Computed values

1. 2H-Se$_2$W, (O$_\text{Se}$–Cl$_\text{Se}$) defect complex, 2H polytype, at the measured lattice, charge +1, C3v symmetry, local vibrational mode: the 3rd highest of 4: PBEsol (remark: may lie within the host's longitudinal optical band) harm. freq. 310 cm⁻¹
2. phosphosilicate glass with one P to eight Si (modelled as Si32P4O74), reaction P=O + HCl → P(Cl)-OH of one molecule with one P=O bond, at one 1.45 Å bond picked as typical, with the attacked P bonded to O at 1.45, O at 1.55, O at 1.55 and O at 1.59 Å, and the double bond's O to 1 P: PBE0-D3(BJ) on r2SCAN+rVV10 geometries (remark: the glass is a bond-switching model) calculated zone-centre energy gap of the cell prior to the molecule's arrival 7.79 eV, calculated HOMO–LUMO gap of the reactant-complex cell at Γ 7.53 eV, calculated electronic gap of the cell at k = 0 in the transition state (TS) 6.85 eV, calculated Γ-point band gap of the product supercell 7.47 eV